Compound	Space group	Method	Result
In3Te2S2	C2/m	r2SCAN+rVV10	plasma energy along the a direction 2.62 eV; plasma frequency along the b axis 3.53 eV; c-axis plasma frequency 3.89 eV; largest plasma energy ħω_p along any direction 3.89 eV
SmMnSi	No. 129	r2SCAN+rVV10	plasma energy along the a direction 2.42 eV; plasma frequency along the b axis 2.42 eV; c-axis plasma frequency 1.65 eV; largest plasma energy ħω_p along any direction 2.42 eV; majority-spin plasma frequency squared minus minority-spin plasma frequency squared -0.1 eV²
Sc$_3$Pt$_2$	No. 164	r2SCAN+rVV10	plasma energy along the a direction 3.84 eV; plasma frequency along the b axis 3.84 eV; c-axis plasma frequency 4.15 eV; largest plasma energy ħω_p along any direction 4.15 eV
Nb2CAs MAX phase	P63/mmc	r2SCAN+rVV10	plasma energy along the a direction 4.85 eV; plasma frequency along the b axis 4.85 eV; c-axis plasma frequency 5.82 eV; largest plasma energy ħω_p along any direction 5.82 eV
ZnIn$_5$S$_8$	No. 216	r2SCAN+rVV10	plasma energy along the a direction 2.95 eV; plasma frequency along the b axis 2.95 eV; c-axis plasma frequency 2.95 eV; largest plasma energy ħω_p along any direction 2.95 eV
Ge2AsTe4	C2/m	r2SCAN+rVV10	plasma energy along the a direction 3.66 eV; plasma frequency along the b axis 3.31 eV; c-axis plasma frequency 2.98 eV; largest plasma energy ħω_p along any direction 3.69 eV
Sn$_4$SbTe$_7$	No. 164	r2SCAN+rVV10	plasma energy along the a direction 2.73 eV; plasma frequency along the b axis 2.73 eV; c-axis plasma frequency 2.08 eV; largest plasma energy ħω_p along any direction 2.73 eV
Mg$_4$ZnIn$_3$	No. 123	r2SCAN+rVV10	plasma energy along the a direction 9.09 eV; plasma frequency along the b axis 9.09 eV; c-axis plasma frequency 8.19 eV; largest plasma energy ħω_p along any direction 9.09 eV